Q: What does r²SCAN+rVV10 give for hexagonal Nb8TlP4Se8 [P-6m2]?
A: The net moment is 0.00 μB per atom.

Q: What does r²SCAN+rVV10 give for hexagonal TiAlRbO4 [P6_3]?
A: The net moment is 0.00 μB per atom.

Task: estimate the r²SCAN+rVV10 result for Sc7PbB12Bi [P3m1].
Answer: net moment 0.00 μB per atom

Q: What does hybrid DFT (HSE06) give for monoclinic Al3CdSiN5 [P2_1]?
A: The net moment is 0.00 μB per atom.

Task: estimate the DFT (r2SCAN) result for Mg2Mo2C [P-3m1].
Answer: net moment 0.00 μB per atom

Task: estimate the DFT (r2SCAN) result for NaTi9Ta3C8O6 [P31m].
Answer: net moment 0.00 μB per atom

Q: What does DFT (r2SCAN) give for trigonal ZnBiAsO6 [P-31c]?
A: The net moment is 0.00 μB per atom.

Q: What does rev-vdW-DF2 give for monoclinic NbAlS2I5 [C2/m]?
A: The net moment is 0.00 μB per atom.

Task: estimate the DFT (r2SCAN) result for CaHf7O15 [P1].
Answer: net moment 0.00 μB per atom

Q: What does r²SCAN+U+rVV10 give for triclinic Mo3CaF20 [P-1]?
A: The net moment is 0.00 μB per atom.

Task: estimate the DFT-LDA result for orthorhombic Sn3Al5In7Zr5 [F222].
Answer: net moment 0.00 μB per atom

Q: What does DFT (r2SCAN) give for tetragonal Na [P4_2/mnm]?
A: The net moment is 0.00 μB per atom.